According to r2SCAN meta-GGA, interstitial H near the interface of Al2O3 on As-terminated GaAs(001) (7.3 Å into the GaAs from interface 2, the lower As-terminated (001) face of GaAs against Al2O3, bonded to 1 As + 1 Ga at charge +1, bonded to 1 Ga at charge -1) (remark: one site in one model; shallow levels aren't counted; its depth differs with its charge) has a stable charge state at the VBM of GaAs of 1 e and a lowest-energy charge state with the Fermi level at the GaAs CBM of -1 e. At the TASK level, an O vacancy near the interface of HfO2 on GaAs(110) (0.8 Å into the amorphous HfO2 from interface 1, the upper (110) face of GaAs against HfO2, at a site bonded to 1 Ga + 2 Hf) (remark: one site in one model; shallow levels aren't counted) shows a stable charge state at the VBM of GaAs of 0.00 e and a lowest-energy charge state with the Fermi level at the GaAs CBM of -2 e.